Calculated properties

ordered Hf$_{0.5}$Ti$_{0.5}$O$_2$ (space group No. 109), (110) facet, 9.4 Å film by optB88-vdW (remark: doubtful) => electron affinity 6.65 eV
ordered In$_{0.5}$Al$_{0.5}$As$_{0.5}$Sb$_{0.5}$ (space group No. 6) by DFT (PBE) => computed ε(lowest unoccupied) − ε(highest occupied) 0.096 eV
Zr3Ta2C5 (space group C2/m), neutral C vacancy (site 2 of 3), 30-atom cell, from the pure elements by DFT (PBE) => defect formation energy 0.55 eV
HfTa2Nb2C5 (space group Cm), N substituting for C (next to 3 Nb and 3 Ta), 1 in 15 by DFT (r2SCAN) => DOS within ~0.4 eV of E$_F$ 0.289 states/eV per atom
ordered In$_{0.5}$Ga$_{0.5}$P$_{0.5}$Sb$_{0.5}$ (space group No. 156), (11$\bar{2}$0) facet, 4.2 Å film by MACE-MPA-0 (machine-learned potential) => surface energy 0.40 J/m2
ordered ZnSe$_{0.25}$S$_{0.25}$Te$_{0.5}$ (space group No. 111) by PET-OMAD-S (machine-learned potential) => mixing energy relative to Zn$_2$SeTe and Zn$_2$STe in the P$\bar{4}$m2 structure 0.917 meV/atom
ordered Sr$_{0.5}$Ca$_{0.5}$Mg$_2$ (space group No. 186) by DFT (PBEsol) (remark: doubtful) => DOS within ~0.4 eV of E$_F$ 0.749 states/eV per atom
TiNbSiGe (space group Pmmn) by BLYP => computed electronic band gap 0.00 eV